Calculated properties

r²SCAN predicts that FeAuNi (space group I4mm) has a cell volume per atom of 13.5 Å3/atom.
r²SCAN predicts that CsLi2F3 (space group I4/mmm) has a cell volume per atom of 13.4 Å3/atom.